Calculated properties

surface reaction CHCCHCHCCH2C_ads → CCH2CCHCHCC_ads + H_ads on single-crystal Ir(100); harmonic transition-state theory on rev-vdW-DF2 (remark: this method missed its lab check on barriers); log10 of the forward rate constant in s⁻¹ (200 °C): 4.0; log10 of the forward rate constant in s⁻¹ (300 °C): 5.6; log10 of the forward rate constant in s⁻¹ (400 °C): 6.8; log10 of the backward rate constant in s⁻¹ (300 °C, per site at unit coverages): 6.9
CH3CH(CH3)OH(ads) → CH3CH(CH3)O(ads) + H(ads) on Rh(111) at a Cl precoverage of 6.0 nm⁻², 1.01 nm² cell; harmonic transition-state theory on rev-vdW-DF2 (remark: this method missed its lab check on clean surfaces' barriers; may be too fast, as any rise to the separated fragments isn't counted); log10 of the forward rate constant in s⁻¹ (200 °C): 2.6; log10 of the forward rate constant in s⁻¹ (300 °C): 4.3; log10 of the forward rate constant in s⁻¹ (400 °C): 5.6
CH3CH2OH* → CH3CH2O* + H* on Ru(0001) with 1.9 chd per nm², 1.59 nm² cell, chd: 1,3-cyclohexadiene; harmonic transition-state theory on rev-vdW-DF2 (remark: this method missed its lab check on clean surfaces' barriers); log10 of the forward rate constant in s⁻¹ (200 °C): 9.0; log10 of the forward rate constant in s⁻¹ (300 °C): 9.7; log10 of the forward rate constant in s⁻¹ (400 °C): 10.2; log10 of the backward rate constant in s⁻¹ (300 °C, per site at unit coverages): 3.0
the reaction MoO2I2* + B* → MoO2I* + BI* on Mo(110) precovered with 23.2 B per nm², 1.12 nm² cell; harmonic transition-state theory on rev-vdW-DF2 (remark: this method missed its lab check on clean surfaces' barriers; the path may rise further; only an estimate, as no saddle converged; may be too fast, as any rise to the separated fragments isn't counted); log10 of the forward rate constant in s⁻¹ (200 °C, per site at unit coverages): 4.7; log10 of the forward rate constant in s⁻¹ (300 °C, per site at unit coverages): 6.0; log10 of the forward rate constant in s⁻¹ (400 °C, per site at unit coverages): 7.0